Computed values

DFT (r2SCAN) gives a Zn5S4Te(1 0 0) slab [I-4, no. 82] (slab thickness = 13.0 Å) a valence band maximum below the vacuum level of 5.9 eV.
HSE06+D3 gives a sheet of ZrGeSSe3 [Cmc21] (1 layer) a valence band maximum below the vacuum level of 5.6 eV.
optB86b-vdW predicts that an orthorhombic AgInSe2(0 1 0) slab (slab thickness = 8.5 Å) has a valence band maximum below the vacuum level of 5.7 eV.
DFT (PBEsol) gives a CaHSBr(11-20) slab [P63mc, no. 186] (slab thickness = 6.5 Å) a valence band maximum below the vacuum level of 5.9 eV.
DFT (PBEsol) predicts that the (11-20) surface of CdZn3Se2Te2 [R3m] (10.5 Å film) has a valence band maximum below the vacuum level of 5.4 eV.
DFT (LDA) predicts that an Al6AsSb5(1 0 0) slab [C2, no. 5] (slab thickness = 19.3 Å) has a valence band maximum below the vacuum level of 5.1 eV.
hybrid DFT (HSE06) gives the (100) surface of Cs2MgSnTe4 [I-42m] (13.6 Å film) a valence band maximum below the vacuum level of 5.8 eV.
rev-vdW-DF2 predicts that a Sr3In2As4(1 1 0) slab [C2/m, no. 12] (slab thickness = 12.1 Å) has a valence band maximum below the vacuum level of 3.8 eV.
DFT (PBEsol) gives an Ag2ClBr(0 1 0) slab [Fmm2, no. 42] (slab thickness = 5.9 Å) a valence band maximum below the vacuum level of 5.9 eV.
hybrid DFT (HSE06) gives the (11-20) surface of SrZnOTe [P63mc] (8.3 Å film) a valence band maximum below the vacuum level of 5.3 eV.
DFT (r2SCAN) predicts that a CdZn4S3Se2(1 0 0) slab [I-4m2, no. 119] (slab thickness = 5.9 Å) has a valence band maximum below the vacuum level of 5.7 eV.
DFT (r2SCAN) gives an AgSbS(1 0 0) slab [Pnma, no. 62] (slab thickness = 6.2 Å) a valence band maximum below the vacuum level of 4.9 eV.
DFT (r2SCAN) predicts that a Li2MgZnN2(11-20) slab [R3m, no. 160] (slab thickness = 5.2 Å) has a valence band maximum below the vacuum level of 3.8 eV.
HSE03 predicts that the (010) surface of Mg2C3 [C2/m] (14.0 Å film) has a valence band maximum below the vacuum level of 4.5 eV.
DFT (r2SCAN) predicts that the (100) surface of BaSe2S [P-421m] (14.1 Å film) has a valence band maximum below the vacuum level of 5.2 eV.
DFT (PBEsol) gives an Ag2PdF4(0 1 0) slab [P21/c, no. 14] (slab thickness = 8.7 Å) a valence band maximum below the vacuum level of 6.0 eV.